First-principles data

At the r²SCAN level, H in an interstitial position in 2H-MoS2 (2H polytype, experimental lattice constants, charge state +1) shows a Bader partial charge q on one sulfur atom lying 1.4 Å from the defect center of -0.50 e, a S Bader charge averaged over 3 atoms located 2.6 Å from the center of the defect of -0.66 e, a Mo Bader charge averaged over 4 atoms located 3.4 Å from the center of the defect of 1.23 e, a S Bader charge averaged over 6 atoms located 3.4 Å from the center of the defect of -0.62 e, a Bader partial charge q on one sulfur atom lying 4.1 Å from the defect center of -0.62 e and a Bader partial charge q on one sulfur atom lying 4.3 Å from the defect center of -0.61 e.